With SCAN+rVV10, we obtain for Al1 Cu1 Ni1 Ti1 (F-43m) (-0.5% biaxial strain in the (001) plane) a calculated VBM–CBM gap of 0.00 eV. With PBEsol, we obtain for WNb (P21/m) an electron-phonon coupling strength λ of 0.281 and an electron mean free path (EMFP) at room temperature of 14.62 nm. With r2SCAN, we obtain for strontium orthostannate (Sr2SnO4) (Pbam) a volume of 14.8 Å³/atom. With r2SCAN, we obtain for orthorhombic bismuth metasilicate (Cmc2_1) (+1.2% shear strain between [001] and [010]) a lowest optical-branch frequency at the BZ center (negative for an imaginary mode) of 55.84 1/cm, a one-third of the trace of the high-frequency dielectric tensor of 4.550 and a zero-frequency electronic refractive index (directional average) of 2.133.